Simulation summary

Calculations on ScZnGaO4 [R3m, #160] (in the unit cell of ScZnInO4) with HSE06 yield a computed band gap Eg of 2.9 eV.